Q: What does r2SCAN, with independent particles give for Zn2Ni3SbO8 (space group R-3m)?
A: The film extinction coefficient at 193 nm is 0.93 and the n_film(193 nm) is 1.82.

Task: estimate the r2SCAN, with independent particles result for ScTaPt6 (space group P4/mmm).
Answer: film extinction coefficient at 193 nm 2.12 and n_film(193 nm) 1.34

Q: What does r2SCAN, with independent particles give for Fe8Co2Si (space group C2/m)?
A: The film extinction coefficient at 193 nm is 1.62 and the n_film(193 nm) is 1.35.

Q: What does r2SCAN+rVV10, with independent particles give for antimony (space group Im-3m)?
A: The film extinction coefficient at 193 nm is 2.28, the n_film(193 nm) is 0.52 and the thickness for OD 3 at 193 nm is 51 nm.

Q: What does r2SCAN, with independent particles give for Ca2AgIn (space group Pmma)?
A: The film extinction coefficient at 193 nm is 1.32, the n_film(193 nm) is 0.98 and the thickness for OD 3 at 193 nm is 86 nm.

Task: estimate the r2SCAN, with independent particles result for Gd2AuBi4 (space group P-4m2).
Answer: film extinction coefficient at 193 nm 1.96 and n_film(193 nm) 1.15

Task: estimate the r2SCAN, with independent particles result for CoBe2 (space group Cmcm).
Answer: film extinction coefficient at 193 nm 1.65, n_film(193 nm) 1.54 and thickness for OD 3 at 193 nm 66 nm

Q: What does r2SCAN, with independent particles give for BiPdSe (space group P213)?
A: The film extinction coefficient at 193 nm is 1.54, the n_film(193 nm) is 1.53 and the thickness for OD 3 at 193 nm is 71 nm.

Task: estimate the r2SCAN, with independent particles result for GdIrSi3 (space group I4mm).
Answer: film extinction coefficient at 193 nm 2.29, n_film(193 nm) 1.85 and thickness for OD 3 at 193 nm 46 nm

Q: What does r2SCAN with the gap of HSE06, with independent particles give for double perovskite Ca2FeOsO6 (space group P21/c)?
A: The film extinction coefficient at 193 nm is 0.89, the n_film(193 nm) is 1.60 and the thickness for OD 3 at 193 nm is 121 nm.

Task: estimate the r2SCAN with the gap of HSE06, with independent particles result for Al6Ge5 (space group R-3c).
Answer: film extinction coefficient at 193 nm 2.55 and n_film(193 nm) 0.62

Q: What does r2SCAN, with independent particles give for TaMnP (space group Pnma)?
A: The film extinction coefficient at 193 nm is 2.06 and the n_film(193 nm) is 2.36.

Task: estimate the r2SCAN, with independent particles result for Sc2Mg2Ti (space group I4/mmm).
Answer: film extinction coefficient at 193 nm 1.80, n_film(193 nm) 0.62 and thickness for OD 3 at 193 nm 65 nm

Task: estimate the r2SCAN+U with the gap of HSE06, with independent particles result for Sr2GaTaO6 (space group I4/m).
Answer: film extinction coefficient at 193 nm 0.60 and n_film(193 nm) 3.05

Q: What does r2SCAN, with independent particles give for Ba2BiO4 (space group I4/mmm)?
A: The film extinction coefficient at 193 nm is 1.00, the n_film(193 nm) is 2.06 and the thickness for OD 3 at 193 nm is 105 nm.

Q: What does r2SCAN, with independent particles give for Ba3InO (space group Pm-3m)?
A: The film extinction coefficient at 193 nm is 0.79 and the n_film(193 nm) is 1.02.